r2SCAN gives Ba₃IrO₅ (P4/mbm, tetragonal) (remark: the magnetic order is undecided) a net magnetic moment μ of 0.11 Bohr magnetons per atom.
r²SCAN+rVV10 gives SnSe₇ (P1, triclinic) a net magnetic moment μ of 0.00 Bohr magnetons per atom.
r2SCAN gives K₅BaNb₆O₁₈ (P4/mmm, tetragonal) a net magnetic moment μ of 0.00 Bohr magnetons per atom.
r2SCAN predicts that Cu₂C (Cmmm, orthorhombic) has a net magnetic moment μ of 0.00 Bohr magnetons per atom.
r2SCAN gives Sr₂CuNiCoFeN₄ (P4mm, tetragonal) (remark: the magnetic order is undecided) a net magnetic moment μ of 0.01 Bohr magnetons per atom.
r2SCAN predicts that VCo₄ (I4/m, tetragonal) has a net magnetic moment μ of 1.14 Bohr magnetons per atom.
r2SCAN gives ordered Sc₀.₇₅Ga₀.₂₅N (R3m, rhombohedral) a net magnetic moment μ of 0.00 Bohr magnetons per atom.
r2SCAN gives In2Ta2O5 (P21/c) a net magnetic moment μ of 0.00 Bohr magnetons per atom.
r²SCAN+rVV10 predicts that CuNiCoSnS₄ (P2, monoclinic) has a net magnetic moment μ of 0.00 Bohr magnetons per atom.
r²SCAN+rVV10 predicts that Bi2CrS4 (Pm) (remark: the magnetic order is undecided) has a net magnetic moment μ of 0.14 Bohr magnetons per atom.
r²SCAN+U gives Ti₂GeO₅ (P2₁/c, monoclinic) a net magnetic moment μ of 0.00 Bohr magnetons per atom.
r2SCAN predicts that CuAl₃O₆ (P-1, triclinic) has a net magnetic moment μ of 0.00 Bohr magnetons per atom.
r2SCAN predicts that Bi₃ZrIr₄O₁₄ (R-3m, rhombohedral) has a net magnetic moment μ of 0.00 Bohr magnetons per atom.
HSE06 predicts that CaMn₃O₄ (Pmn2₁, orthorhombic) has a net magnetic moment μ of 0.00 Bohr magnetons per atom.
r²SCAN+U gives BaSr₂Mn₂Si₄O₁₄ (C2, monoclinic) (remark: the magnetic order is undecided) a net magnetic moment μ of 0.35 Bohr magnetons per atom.
r2SCAN gives Sc₂Fe₃Si₃ (P4/nmm, tetragonal) a net magnetic moment μ of 0.68 Bohr magnetons per atom.
r2SCAN gives ordered BaGe₀.₅Si₀.₅P₂ (P4₂/nnm, tetragonal) a net magnetic moment μ of 0.00 Bohr magnetons per atom.
r²SCAN+U gives CuNi₂O₃ (C2/m, monoclinic) a net magnetic moment μ of 0.00 Bohr magnetons per atom.
r²SCAN+rVV10 gives Mo2CoAs3 (Immm) a net magnetic moment μ of 0.00 Bohr magnetons per atom.
r2SCAN gives Ti₃Mn₃C (Fd-3m, cubic) a net magnetic moment μ of 0.28 Bohr magnetons per atom.
r²SCANh gives Sr2MnO3 (Pca21) a net magnetic moment μ of 0.00 Bohr magnetons per atom.
r²SCAN+rVV10 predicts that CuBiSb₂ (P4/nmm, tetragonal) has a net magnetic moment μ of 0.00 Bohr magnetons per atom.
r2SCAN gives CuMg₂GaS₄ (I-4, tetragonal) a net magnetic moment μ of 0.00 Bohr magnetons per atom.
r2SCAN gives CaMn₃Pt₂ (P6/mmm, hexagonal) a net magnetic moment μ of 0.00 Bohr magnetons per atom.